First-principles data

| crystal | space group | theory | long-wavelength index of refraction | ε∞ | index of refraction n for 589 nm light | long-wavelength Δn | birefringence Δn at 589 nm | direct optical absorption onset E_onset at 1 μm⁻¹ [eV] |
|---|---|---|---|---|---|---|---|---|
| AsBa | P-62m, No. 189 | r2SCAN+rVV10 shifted to the HSE06 gap | 2.73 | 7.45 | 2.97 | 0.460 | 0.747 | 1.74 |